DFT results

rhombohedral Li8TaNb7O24 (R3), Ta vacancy (V_Ta), at the chemical potential limit most favorable to the defect; r2SCAN with HSE06 band edges (remark: further charges may be stable); formation energy with Fermi level in mid gap: 5.77 eV
FeGa (R-3m), (02-21) surface, ending in Ga over 2 Ga; DFT-r2SCAN; work function: 4.6 eV
(120) orthorhombic Ag2HgSiS4 surface (Pmn21), outermost layer Ag, subsurface S, Hg (out of HgS), S (out of HgS) and S, from the bulk band edges; DFT-HSE06; ionization potential: 6.0 eV
(001) orthorhombic K6ZnBi5 surface (Pmmn), outermost layer 2 Bi, subsurface K; r2SCAN+rVV10; outer atoms move out from slab middle (Bi): -0.24 Å